Mn on Ga's site next to interstitial F in wurtzite GaN (P63mc) (charge +1, spin 1, about Cs symmetry, nucleus: Ga with 4 N at 1.92 to 1.97 Å, 3.22 Å from the atom with the most spin, mean of 2 alike) was studied in DD-PBE0 on HSE06 geometries (remark: may be spin-contaminated; the isotropic part lacks core polarization), where its isotropic ⁶⁹Ga hyperfine coupling a equals 30.6 MHz and its axial ⁶⁹Ga hyperfine coupling b (A∥ = a + 2b) equals 0.74 MHz.